DFT results

compound & symmetry & theory & bulk modulus K [GPa] \\
\hline
tetragonal HfSnGe2O8 & No. 119 & MACE-MPA-0 (machine-learned potential) & 191 \\
tetragonal B2NP & No. 115 & PBE+D3(BJ) & 226 \\
rhombohedral HgZnSTe & No. 160 & PET-MAD-S 1.6 (machine-learned potential) & 50 \\
tetragonal TaVCN & No. 123 & PET-OMat-S (machine-learned potential) & 283 \\
tetragonal Ni5Ge2Al3 & No. 123 & PET-OMat-S (machine-learned potential) & 144 \\
monoclinic ordered Sn0.5Si0.5C4 & No. 8 & PET-OMat-S (machine-learned potential) & 261 \\
PbSi7 & Pm & PET-OMat-S (machine-learned potential) & 73 \\
tetragonal Fe4Co5Ni & No. 123 & EAM (force field) & 179 \\